Simulation summary

formula & theory & remark & result \\
\hline
interface of InPSb (Sb content 25%) with InGaAs (In content 93.75%) (substrate: InAs(001)) & HSE06 + spin-orbit coupling & - & conduction-band edge of In$_{0.9375}$Ga$_{0.0625}$As above that of InP$_{0.75}$Sb$_{0.25}$ -0.403 eV; valence-band edge of InP$_{0.75}$Sb$_{0.25}$ above that of In$_{0.9375}$Ga$_{0.0625}$As 0.030 eV; calculated band gap E$_g$ of InP$_{0.75}$Sb$_{0.25}$ 0.650 eV; calculated band gap E$_g$ of In$_{0.9375}$Ga$_{0.0625}$As 0.277 eV \\
interface of germanium with AlAs$_{0.5}$P$_{0.4375}$Sb$_{0.0625}$ (substrate: GaAs(110)) & HSE06 + spin-orbit coupling & this method failed a lab check: barrier for electrons & conduction-band edge of AlAs$_{0.5}$P$_{0.4375}$Sb$_{0.0625}$ above that of Ge -0.134 eV \\
interface of aluminum nitride with InGaN (In content 25%) (substrate: GaN(0001)) & HSE06 + spin-orbit coupling & - & conduction-band edge of In$_{0.25}$Ga$_{0.75}$N above that of AlN -2.021 eV; calculated band gap E$_g$ of AlN 5.080 eV; calculated band gap E$_g$ of In$_{0.25}$Ga$_{0.75}$N 2.295 eV \\
GaAs0.625Sb0.375/Hg0.3125Mg0.6875S on GaAs0.625Sb0.375(110) & HSE06 + spin-orbit coupling & this method failed a lab check: barrier for electrons & conduction-band edge of Hg$_{0.3125}$Mg$_{0.6875}$S above that of GaAs$_{0.625}$Sb$_{0.375}$ -0.224 eV \\
interface of AlGaN (Al content 81.25%) with InAlN (In content 25%) (substrate: GaN(0001)) & HSE06 + spin-orbit coupling & - & conduction-band edge of In$_{0.25}$Al$_{0.75}$N above that of Al$_{0.8125}$Ga$_{0.1875}$N -0.895 eV; calculated band gap E$_g$ of Al$_{0.8125}$Ga$_{0.1875}$N 4.669 eV; calculated band gap E$_g$ of In$_{0.25}$Al$_{0.75}$N 3.569 eV \\
interface of magnesium sulfide with Zn$_{0.5625}$Mg$_{0.4375}$S$_{0.75}$Te$_{0.25}$ (substrate: GaAs(001)) & HSE06 + spin-orbit coupling & - & conduction-band edge of Zn$_{0.5625}$Mg$_{0.4375}$S$_{0.75}$Te$_{0.25}$ above that of MgS -0.268 eV; valence-band edge of MgS above that of Zn$_{0.5625}$Mg$_{0.4375}$S$_{0.75}$Te$_{0.25}$ -1.659 eV; calculated band gap E$_g$ of MgS 4.534 eV; calculated band gap E$_g$ of Zn$_{0.5625}$Mg$_{0.4375}$S$_{0.75}$Te$_{0.25}$ 2.607 eV \\
interface of In$_{0.4375}$Al$_{0.1875}$Ga$_{0.375}$As$_{0.5}$Sb$_{0.5}$ with In$_{0.9375}$Al$_{0.0625}$As$_{0.6875}$Sb$_{0.3125}$ (substrate: InAs$_{0.6875}$Sb$_{0.3125}$(001)) & HSE06 + spin-orbit coupling & - & conduction-band edge of In$_{0.9375}$Al$_{0.0625}$As$_{0.6875}$Sb$_{0.3125}$ above that of In$_{0.4375}$Al$_{0.1875}$Ga$_{0.375}$As$_{0.5}$Sb$_{0.5}$ -0.358 eV; valence-band edge of In$_{0.4375}$Al$_{0.1875}$Ga$_{0.375}$As$_{0.5}$Sb$_{0.5}$ above that of In$_{0.9375}$Al$_{0.0625}$As$_{0.6875}$Sb$_{0.3125}$ 0.078 eV; calculated band gap E$_g$ of In$_{0.4375}$Al$_{0.1875}$Ga$_{0.375}$As$_{0.5}$Sb$_{0.5}$ 0.347 eV; calculated band gap E$_g$ of In$_{0.9375}$Al$_{0.0625}$As$_{0.6875}$Sb$_{0.3125}$ 0.066 eV \\
interface of Hg$_{0.3125}$Zn$_{0.6875}$S$_{0.125}$Se$_{0.875}$ with CdSTe (Te content 18.75%) (substrate: InP(001)) & HSE06 + spin-orbit coupling & - & conduction-band edge of CdS$_{0.8125}$Te$_{0.1875}$ above that of Hg$_{0.3125}$Zn$_{0.6875}$S$_{0.125}$Se$_{0.875}$ 0.092 eV; valence-band edge of Hg$_{0.3125}$Zn$_{0.6875}$S$_{0.125}$Se$_{0.875}$ above that of CdS$_{0.8125}$Te$_{0.1875}$ 0.144 eV; calculated band gap E$_g$ of Hg$_{0.3125}$Zn$_{0.6875}$S$_{0.125}$Se$_{0.875}$ 1.238 eV; calculated band gap E$_g$ of CdS$_{0.8125}$Te$_{0.1875}$ 1.474 eV \\
interface of MgSSe (Se content 75%) with HgCdS (Hg content 18.75%) (substrate: InP(001)) & HSE06 + spin-orbit coupling & - & conduction-band edge of Hg$_{0.1875}$Cd$_{0.8125}$S above that of MgS$_{0.25}$Se$_{0.75}$ -1.477 eV; valence-band edge of MgS$_{0.25}$Se$_{0.75}$ above that of Hg$_{0.1875}$Cd$_{0.8125}$S -0.419 eV; calculated band gap E$_g$ of MgS$_{0.25}$Se$_{0.75}$ 3.623 eV; calculated band gap E$_g$ of Hg$_{0.1875}$Cd$_{0.8125}$S 1.727 eV \\
interface of aluminum phosphide with GaAsP (P content 62.5%) (substrate: AlP(001)) & HSE06 + spin-orbit coupling & - & conduction-band edge of GaAs$_{0.375}$P$_{0.625}$ above that of AlP 0.597 eV; valence-band edge of AlP above that of GaAs$_{0.375}$P$_{0.625}$ -0.898 eV; calculated band gap E$_g$ of AlP 2.250 eV; calculated band gap E$_g$ of GaAs$_{0.375}$P$_{0.625}$ 1.949 eV \\
interface of GaAsP (P content 12.5%) with InGaP (In content 50%) (substrate: GaAs(001)) & HSE06 + spin-orbit coupling & - & conduction-band edge of In$_{0.5}$Ga$_{0.5}$P above that of GaAs$_{0.875}$P$_{0.125}$ 0.111 eV; valence-band edge of GaAs$_{0.875}$P$_{0.125}$ above that of In$_{0.5}$Ga$_{0.5}$P 0.428 eV; calculated band gap E$_g$ of GaAs$_{0.875}$P$_{0.125}$ 1.401 eV; calculated band gap E$_g$ of In$_{0.5}$Ga$_{0.5}$P 1.940 eV \\
interface of In$_{0.5}$Al$_{0.25}$Ga$_{0.25}$As with indium phosphide (substrate: InP(110)) & HSE06 + spin-orbit coupling & - & conduction-band edge of InP above that of In$_{0.5}$Al$_{0.25}$Ga$_{0.25}$As 0.058 eV; valence-band edge of In$_{0.5}$Al$_{0.25}$Ga$_{0.25}$As above that of InP 0.322 eV; calculated band gap E$_g$ of In$_{0.5}$Al$_{0.25}$Ga$_{0.25}$As 1.004 eV; calculated band gap E$_g$ of InP 1.384 eV \\
interface of ZnSSe (Se content 62.5%) with InAlAs (In content 6.25%) (substrate: GaAs(110)) & HSE06 + spin-orbit coupling & this method failed a lab check: barrier for electrons & conduction-band edge of In$_{0.0625}$Al$_{0.9375}$As above that of ZnS$_{0.375}$Se$_{0.625}$ 0.233 eV \\
interface of indium arsenide with InGaSb (In content 6.25%) (substrate: GaSb(001)) & HSE06 + spin-orbit coupling & - & conduction-band edge of In$_{0.0625}$Ga$_{0.9375}$Sb above that of InAs 0.824 eV; valence-band edge of InAs above that of In$_{0.0625}$Ga$_{0.9375}$Sb -0.587 eV; calculated band gap E$_g$ of InAs 0.263 eV; calculated band gap E$_g$ of In$_{0.0625}$Ga$_{0.9375}$Sb 0.499 eV \\
interface of In$_{0.375}$Al$_{0.0625}$Ga$_{0.5625}$As with gallium arsenide (substrate: GaAs(001)) & HSE06 + spin-orbit coupling & - & conduction-band edge of GaAs above that of In$_{0.375}$Al$_{0.0625}$Ga$_{0.5625}$As 0.250 eV; valence-band edge of In$_{0.375}$Al$_{0.0625}$Ga$_{0.5625}$As above that of GaAs 0.125 eV; calculated band gap E$_g$ of In$_{0.375}$Al$_{0.0625}$Ga$_{0.5625}$As 0.930 eV; calculated band gap E$_g$ of GaAs 1.304 eV \\
In0.4375Al0.5625As/GaAs0.3125Sb0.6875 on InP(001) & HSE06 + spin-orbit coupling & - & conduction-band edge of GaAs$_{0.3125}$Sb$_{0.6875}$ above that of In$_{0.4375}$Al$_{0.5625}$As 0.013 eV; valence-band edge of In$_{0.4375}$Al$_{0.5625}$As above that of GaAs$_{0.3125}$Sb$_{0.6875}$ -0.889 eV; calculated band gap E$_g$ of In$_{0.4375}$Al$_{0.5625}$As 1.528 eV; calculated band gap E$_g$ of GaAs$_{0.3125}$Sb$_{0.6875}$ 0.652 eV \\
interface of HgZnSe (Hg content 31.25%) with Zn$_{0.75}$Mg$_{0.25}$S$_{0.3125}$Te$_{0.6875}$ (substrate: InP(001)) & HSE06 + spin-orbit coupling & - & conduction-band edge of Zn$_{0.75}$Mg$_{0.25}$S$_{0.3125}$Te$_{0.6875}$ above that of Hg$_{0.3125}$Zn$_{0.6875}$Se 1.019 eV; valence-band edge of Hg$_{0.3125}$Zn$_{0.6875}$Se above that of Zn$_{0.75}$Mg$_{0.25}$S$_{0.3125}$Te$_{0.6875}$ -0.262 eV; calculated band gap E$_g$ of Hg$_{0.3125}$Zn$_{0.6875}$Se 1.212 eV; calculated band gap E$_g$ of Zn$_{0.75}$Mg$_{0.25}$S$_{0.3125}$Te$_{0.6875}$ 1.969 eV \\
interface of La$_{0.5}$Y$_{0.5}$ScO$_3$ with Y$_{0.5}$Bi$_{0.5}$ScO$_3$ (substrate: SrTiO$_3$(001)) & a dielectric-dependent hybrid + spin-orbit coupling & this method failed a lab check: barrier for electrons & conduction-band edge of Y$_{0.5}$Bi$_{0.5}$ScO$_3$ above that of La$_{0.5}$Y$_{0.5}$ScO$_3$ -1.284 eV \\
interface of InAlAs (In content 6.25%) with Al$_{0.125}$Ga$_{0.875}$As$_{0.8125}$P$_{0.1875}$ (substrate: GaP$_{0.625}$Sb$_{0.375}$(001)) & HSE06 + spin-orbit coupling & - & conduction-band edge of Al$_{0.125}$Ga$_{0.875}$As$_{0.8125}$P$_{0.1875}$ above that of In$_{0.0625}$Al$_{0.9375}$As -0.045 eV; valence-band edge of In$_{0.0625}$Al$_{0.9375}$As above that of Al$_{0.125}$Ga$_{0.875}$As$_{0.8125}$P$_{0.1875}$ -0.426 eV; calculated band gap E$_g$ of In$_{0.0625}$Al$_{0.9375}$As 1.974 eV; calculated band gap E$_g$ of Al$_{0.125}$Ga$_{0.875}$As$_{0.8125}$P$_{0.1875}$ 1.502 eV \\
interface of β-Ga$_2$O$_3$ with β-Al$_{0.5}$In$_{0.5}$GaO$_3$ (substrate: β-Al$_{0.5}$In$_{0.5}$GaO$_3$(010)) & a dielectric-dependent hybrid + spin-orbit coupling & - & conduction-band edge of β-Al$_{0.5}$In$_{0.5}$GaO$_3$ above that of β-Ga$_2$O$_3$ 0.020 eV; calculated band gap E$_g$ of β-Ga$_2$O$_3$ 4.796 eV; calculated band gap E$_g$ of β-Al$_{0.5}$In$_{0.5}$GaO$_3$ 4.685 eV \\
interface of GaAsP (P content 12.5%) with AlGaAs (Al content 93.75%) (substrate: Al$_{0.5625}$Ga$_{0.4375}$As(110)) & HSE06 + spin-orbit coupling & - & conduction-band edge of Al$_{0.9375}$Ga$_{0.0625}$As above that of GaAs$_{0.875}$P$_{0.125}$ 0.107 eV; valence-band edge of GaAs$_{0.875}$P$_{0.125}$ above that of Al$_{0.9375}$Ga$_{0.0625}$As 0.513 eV; calculated band gap E$_g$ of GaAs$_{0.875}$P$_{0.125}$ 1.359 eV; calculated band gap E$_g$ of Al$_{0.9375}$Ga$_{0.0625}$As 1.979 eV \\
interface of InAlAs (In content 87.5%) with MgSTe (Te content 50%) (substrate: MgS$_{0.5}$Te$_{0.5}$(110)) & HSE06 + spin-orbit coupling & this method failed a lab check: barrier for electrons & conduction-band edge of MgS$_{0.5}$Te$_{0.5}$ above that of In$_{0.875}$Al$_{0.125}$As 1.374 eV \\
Al0.875Ga0.125Sb/AlAs0.125Sb0.875 on GaSb(001) & HSE06 + spin-orbit coupling & - & conduction-band edge of AlAs$_{0.125}$Sb$_{0.875}$ above that of Al$_{0.875}$Ga$_{0.125}$Sb -0.012 eV; valence-band edge of Al$_{0.875}$Ga$_{0.125}$Sb above that of AlAs$_{0.125}$Sb$_{0.875}$ 0.126 eV; calculated band gap E$_g$ of Al$_{0.875}$Ga$_{0.125}$Sb 1.394 eV; calculated band gap E$_g$ of AlAs$_{0.125}$Sb$_{0.875}$ 1.508 eV \\
Hg0.6875Cd0.3125S0.8125Se0.1875/ZnS0.375Te0.625 on CdS(001) & HSE06 + spin-orbit coupling & - & conduction-band edge of ZnS$_{0.375}$Te$_{0.625}$ above that of Hg$_{0.6875}$Cd$_{0.3125}$S$_{0.8125}$Se$_{0.1875}$ 1.715 eV; valence-band edge of Hg$_{0.6875}$Cd$_{0.3125}$S$_{0.8125}$Se$_{0.1875}$ above that of ZnS$_{0.375}$Te$_{0.625}$ -0.542 eV; calculated band gap E$_g$ of Hg$_{0.6875}$Cd$_{0.3125}$S$_{0.8125}$Se$_{0.1875}$ 0.697 eV; calculated band gap E$_g$ of ZnS$_{0.375}$Te$_{0.625}$ 1.870 eV \\